pseudomorphic Os/Ag(111) by GGA-PBEsol (remark: the same calculation in r2SCAN+rVV10 missed its lab check on wetting) => film growth energy per atom for ML 1 with unstrained bulk metal as the reference (negative sign = wetting) 2.28 eV, layer 2 addition energy per atom, relative to the equilibrium bulk metal -0.34 eV, layer 3 addition energy per atom, relative to the equilibrium bulk metal 0.11 eV, surface energy change Δγ at 1 ML, with the film metal referenced to its bulk 5.13 J m⁻², adsorption energy per atom of the first monolayer, free-atom reference (positive = exothermic) 7.18 eV, energy cost per atom of placing the first monolayer in the second layer, with the substrate's top layer above it -0.44 eV
pseudomorphic Zn/Os(0001) by r²SCAN+rVV10 (remark: this method missed its lab check on wetting) => film growth energy per atom for ML 1 with unstrained bulk metal as the reference (negative sign = wetting) -0.85 eV, layer 2 addition energy per atom, relative to the equilibrium bulk metal -0.15 eV, layer 3 addition energy per atom, relative to the equilibrium bulk metal -0.06 eV, surface energy change Δγ at 1 ML, with the film metal referenced to its bulk -2.11 J m⁻², adsorption energy per atom of the first monolayer, free-atom reference (positive = exothermic) 2.54 eV, energy cost per atom of placing the first monolayer in the second layer, with the substrate's top layer above it 1.29 eV
pseudomorphic Ag on Mg(0001) by rev-vdW-DF2 (remark: the same calculation in r2SCAN+rVV10 missed its lab check on wetting) => film growth energy per atom for ML 1 with unstrained bulk metal as the reference (negative sign = wetting) 0.09 eV, layer 2 addition energy per atom, relative to the equilibrium bulk metal 0.13 eV, layer 3 addition energy per atom, relative to the equilibrium bulk metal 0.10 eV, surface energy change Δγ at 1 ML, with the film metal referenced to its bulk 0.17 J m⁻², adsorption energy per atom of the first monolayer, free-atom reference (positive = exothermic) 2.68 eV, energy cost per atom of placing the first monolayer in the second layer, with the substrate's top layer above it -0.30 eV
pseudomorphic Rh/Fe(100) by rev-vdW-DF2 (remark: the same calculation in r2SCAN+rVV10 missed its lab check on wetting) => film growth energy per atom for ML 1 with unstrained bulk metal as the reference (negative sign = wetting) -0.29 eV, layer 2 addition energy per atom, relative to the equilibrium bulk metal 0.35 eV, layer 3 addition energy per atom, relative to the equilibrium bulk metal -0.03 eV, surface energy change Δγ at 1 ML, with the film metal referenced to its bulk -0.58 J m⁻², adsorption energy per atom of the first monolayer, free-atom reference (positive = exothermic) 6.40 eV, energy cost per atom of placing the first monolayer in the second layer, with the substrate's top layer above it 0.28 eV